## Ru(0001), with a quarter layer of O in hcp hollows (2×2), surface Ru atom (bonded to 9 Ru, and to 2 C of the adsorbate; 1.1 Å below the adsorbate-free surface's top heavy atom) beside intact adsorbed C2H4, coverage 0.99 per nm²
PBEsol ΔSCF on r²SCAN+rVV10 geometries results
Ru 3d5/2 binding energy (referenced to the Fermi level, calibrated to one measured line): 279.66 eV
Ru 3d5/2 core-level shift with respect to the substrate line: -0.33 eV